Calculated properties

| crystal | system | functional | remark | result |
|---|---|---|---|---|
| a-In–Ga–Zn–O with cation ratio In:Ga:Zn = 2:1:1 | O atom (bonded to 2 In and 2 Zn; 3.05 Å from the defect) at an O vacancy (charge 0; the missing O was bonded to 3 In and 1 Zn; nearest metals In at 1.8 Å, Zn at 2.1 Å, In at 2.3 Å, In at 2.3 Å and Ga at 3.3 Å) | LAK on r2SCAN geometries | such values missed their lab check; a learned potential made the glass; the sign means little, as η is near 1 | nuclear quadrupole coupling constant C_Q of ¹⁷O -2.01 MHz |
| a-In–Ga–Zn–O with cation ratio In:Ga:Zn = 2:3:1 | O atom (bonded to 1 In and 2 Ga; 2.70 Å from the defect) at an O vacancy holding one H (charge +1; as H on metal; the missing O was bonded to 2 In and 2 Ga; nearest metals Ga at 1.9 Å, Ga at 2.4 Å, In at 2.4 Å, In at 2.8 Å and In at 3.4 Å) | r²SCAN | such values missed their lab check; a learned potential made the glass | nuclear quadrupole coupling constant C_Q of ¹⁷O 4.79 MHz; η (EFG) 0.57 |